Computed values

## K2LaCuNbO7 (space group No. 107)
r²SCAN results
largest atomic moment: 0.14 μB
magnetisation: 0.01 T
size of the spin polarisation at Fermi level: 53 %
lead of parallel spins over the best other order: 5 meV per magnetic atom